DFT results

| Compound | System | Functional | Remark | Mean Cl-Ga ICOHP for added Cl bonded to 2 Ga [eV] | ICOBI bond index of the Cl–Ga bonds, averaged over added Cl with Ga coordination number 2 |
|---|---|---|---|---|---|
| initially bare GaAs(110), after adsorbing 5.9 Cl per nm² | 1.35 nm² cell | r2SCAN+rVV10 | a rebuilt layer, which a real surface needn't reach; from a provisional projection | -4.19 | 0.57 |